Simulation summary

1. I1 N1 Pb2 [R-3m]: BLYP electronic DOS in a window of about ±0.2 eV centered on the Fermi energy 0.113 states/eV per atom